Calculated properties

Task: estimate the DFT-PBEsol result for YbHOSe (P21/m) (remark: 4f levels left out).
Answer: calculated smallest direct gap 2.662 eV

Task: estimate the rVV10 result for MnNbSe3 (P21/m).
Answer: net magnetic moment 0.00 μB per atom

Task: estimate the DFT-HSE06 result for TiNi6Pb (P4/mmm, #123).
Answer: density of states within about 0.2 eV of the Fermi level 0.181 states/eV per atom, shear modulus (Hill average) 85.09 GPa, Young's modulus (Hill average) 220.8 GPa, elastic constant C11 273.6 GPa, elastic constant C12 136.5 GPa and elastic constant C13 138.8 GPa

Task: estimate the DD-RSH-CAM result for Sr2HfPtO6 (Fm-3m, #225) (at 5 GPa).
Answer: onset of strong absorption (10 per μm) 6.326 eV, reflectance at 589 nm 11.57 %, refractive index at 589 nm 2.031, extinction coefficient at 589 nm 0.000, refractive index at 193 nm 2.543 and extinction coefficient at 193 nm 0.190

Q: What does DFT-PBEsol give for ReFe2Al (F-43m, #216)?
A: The bulk modulus is 226 GPa.

Q: What does SCAN give for HgGeTeO6 (P312)?
A: The formation energy is -1.21 eV per atom.

Task: estimate the DFT-HSE06 result for Ag2MoTe4 (I-42m, #121).
Answer: calculated smallest direct gap 0.912 eV

Task: estimate the DFT-HSE06 result for BaGe3Te4 (Pm, #6).
Answer: calculated smallest direct gap 0.957 eV and median energy of the optical transitions 3.203 eV